Simulation summary

Formula	Symmetry	Functional	Result
Rb2PdPb6	#189	r²SCAN+rVV10	net magnetic moment 0.00 μB/atom
Sc2Tc3Ru	#166	DFT (r2SCAN)	volume 16.6 Å³/atom